{"formula": "InFeIr2", "sg": "Fm-3m", "case": "on the lattice of MgFeIr2", "xc": "PBEsol+SOC", "density of states within about 0.2 eV of the Fermi level [states/eV per atom]": 0.843, "largest spin moment on one atom [μB]": 3.017, "largest orbital moment on one atom, in size [μB]": 0.064}
{"formula": "CoCuNi2Rh4", "sg": "P4mm, No. 99", "xc": "GGA-PBEsol", "net moment [μB/atom]": 0.2}
{"formula": "Ga7InSSe7", "sg": "P3m1, No. 156", "case": "ε_biax = +1% in the (0001) plane", "xc": "rev-vdW-DF2", "hole mass (harmonic mean over directions) [m_e]": 0.162, "energy relative to the unstrained cell [meV/atom]": 1.432, "mean in-plane stress, positive in tension [GPa]": 0.994}
{"formula": "BaPbF6", "sg": "R-3", "xc": "GGA-PBEsol", "mean electron mass [m_e]": 0.72}
{"formula": "Al2CrRu3", "sg": "Cmmm, No. 65", "xc": "DFT-LDA", "net moment [μB/atom]": 0.0}
{"formula": "As2Na5Rb", "sg": "P3m1, No. 156", "xc": "MACE-MPA-0 (machine-learned potential)", "bulk modulus [GPa]": 15}
{"formula": "MgCd6Se5Te2", "sg": "R3m", "xc": "r2SCAN meta-GGA", "energy of formation [eV/atom]": -0.8}
{"formula": "Pb3Hg2Te5", "sg": "R-3m", "xc": "AM05", "density of states within about 0.2 eV of the Fermi level [states/eV per atom]": 0.253}
{"formula": "CoRh2Sn", "sg": "I4/mmm, No. 139", "xc": "HSE06 hybrid DFT", "remark": "doubtful: it includes the strain energy of another functional's geometry", "energy of formation [eV/atom]": -0.6}
{"formula": "wurtzite SnC", "sg": "P63mc", "xc": "TM", "remark": "doubtful: it includes the strain energy of another functional's geometry", "energy relative to the R3m structure [meV/atom]": -3.01}
{"formula": "BaGe7P12", "sg": "R-3, No. 148", "case": "ε_biax = +1% in the (0001) plane", "xc": "GGA-PBEsol", "volume [Å³/atom]": 22}
{"formula": "AlBi2In3P2", "sg": "P1, No. 1", "xc": "SevenNet-0 (machine-learned potential)", "bulk modulus [GPa]": 40}